Within PBEsol ΔSCF on r2SCAN+rVV10 geometries, a Cr atom (bonded to 6 C) of intact adsorbed Cr(CO)6 on clean NiSi(010) surface (indexed in Pnma with b as the shortest axis) (coverage = 0.89/nm2) (remark: not checked against measurements; the thin slab distorts; the surface is metastable, as it has a lower form; at best metastable, as a reacted form is lower; less sure for a transition metal in a compound) is found to have a Cr 2p3/2 BE shift from Cr with 6 bonded C neighbors in Cr(CO)$_{6}$ vapor (WF of the adsorbate-free surface added) of -2.51 eV.